Simulation summary

SbS2 (space group C2/m, No. 12) / rVV10 / theoretical largest energy gap near the Fermi level 0.964 eV / theoretical occupied-unoccupied gap 0.964 eV
BaHCl2 (space group P2/m, No. 10) / r2SCAN meta-GGA / mean atomic volume 25.0 Å³/atom
NaSnF2Br (space group P2_1/m, No. 11) / DFT (PBEsol) / ΔEf -2.07 eV/atom
ordered chalcopyrite ZnSnP2, Se substituting for Sn (Se_Sn), 1 in 10 / SevenNet-0 (machine-learned potential) / ΔE_sub 0.83 eV
CuNbO3(010) slab (space group P-1, No. 2), 18.0 Å film / DFT (PBEsol) / γ_surf 0.72 J/m²
TiNb2Mo3(110) slab (space group P4/mmm, No. 123), 4.5 Å film / HSE06 hybrid DFT / theoretical bandgap energy 0.00 eV
La3Ag3Ga6AlIn2 (space group F222, No. 22) / MACE-MPA-0 (machine-learned potential) / ΔEf -0.49 eV/atom
HfTaSe (space group P4/nmm, No. 129) / HSE06+D3(BJ) / density of states within about 0.2 eV of the Fermi energy 0.475 states/eV per atom
Au3Sb2(010) slab (space group Pbam, No. 55), 12.6 Å film / r2SCAN meta-GGA / nearest-neighbor distance averaged over all atoms 2.654 Å / film thickness measured between the outermost atomic centers 11.40 Å / shortest interatomic distance 2.609 Å
YMoN3 (space group P2_1/m, No. 11) / HISS / theoretical Eg (direct) 2.858 eV
chalcopyrite AgGaSe2, Ti substituting for Ga (Ti_Ga), 1 in 8 / PET-OMat-S+D3(BJ) (machine-learned potential) / ΔE_sub -0.49 eV
La2Ni2Au (space group Cmmm) / optB86b-vdW / density of states within about 0.4 eV of the Fermi energy 0.789 states/eV per atom